DFT results

According to PBEsol, tetragonal Ti<sub>5</sub>MoZn<sub>4</sub> (P4/mmm) has an average volume per atom of 15.1 Å³/atom.
At the SevenNet-0 (machine-learned potential) level, YTaGe (P4/nmm) shows an average volume per atom of 21.2 Å³/atom.